First-principles data

Pb<sub>4</sub>SeTe<sub>3</sub> [Cmmm] was studied in DFT-PBEsol, where its volume equals 32.1 Å³/atom.

Within PBEsol+SOC, a Fe<sub>Ti</sub> center in Ba<sub>2</sub>TiO<sub>4</sub> [P2<sub>1</sub>/c] (on 1 of 4 sublattice sites) is found to have a net spin moment of the cell of 3.996 μB, a largest spin moment on one atom of 2.876 μB and a largest orbital moment on one atom, in size of 0.015 μB.

A (001) slab of CrRu<sub>3</sub> [Pmmn] (slab thickness = 13.8 Å) was studied in DFT-PBEsol, where its density of states within about 0.2 eV of the Fermi level equals 0.959 states/eV per atom.

Within DFT-HSE06, BaLaAu2Zn2 [P-3m1] is found to have a bulk modulus of 50 GPa.

A V<sub>N</sub>[0] center (site 5 of 8) in Ga<sub>2</sub>AlB<sub>5</sub>N<sub>8</sub> [Pm] (32-atom supercell) was studied in DFT-r2SCAN, where its mean outward shift of the defect site's first shell of neighbours equals 0.137 Å and its largest shift of a host atom equals 0.303 Å.

MoPtPdNi [P4mm] was studied in DFT-PBEsol, where its density of states within about 0.4 eV of the Fermi level equals 0.895 states/eV per atom.

Cr4AlGeC2 [P-6m2] was studied in SevenNet-l3i5 (machine-learned potential), where its formation energy equals -0.22 eV/atom.

Within MACE-MPA-0 (machine-learned potential), VW<sub>3</sub>B<sub>8</sub> [P6/mmm] is found to have a volume of 8.5 Å³/atom.